Computed values

Task: estimate the DD-PBE0 result for N on O's site in amorphous InGaZnO4 (at an O site originally bonded to Ga at 1.86 Å, Zn at 1.97 Å, In at 2.21 Å) (remark: a learned potential made the glass; not checked against measurements, and a related check on crystals missed; one site in one model).
Answer: transition level below conduction band (+1/-1) 1.10 eV and transition level above valence band (+1/-1) 2.50 eV